| formula | symmetry | system | functional | remark | result |
|---|---|---|---|---|---|
| WPt$_{2}$Se$_{6}$ | - | nanosheet, on the lattice of WPt2S6 | RPBE | doubtful: the average over energy may be far from the value at the Fermi level itself, and can even change the other way | density of states within about 0.2 eV of the Fermi level 0.652 states/eV per atom |
| TaN | P63/mmc | -1% biaxial strain in the (11-20) plane | RPBE | - | density of states within about 0.2 eV of the Fermi level 0.164 states/eV per atom; mean Fermi velocity 4.244 10⁵ m/s |
| TiTaO4 | Cmmm | at 15 GPa | PW91 | - | density of states within about 0.2 eV of the Fermi level 0.576 states/eV per atom |
| ordered Hf$_{0.5}$Zr$_{0.5}$Si$_{0.75}$Ge$_{0.25}$ | Pm | +2.4% biaxial strain in the (001) plane | PBE | - | density of states within about 0.2 eV of the Fermi level 0.277 states/eV per atom |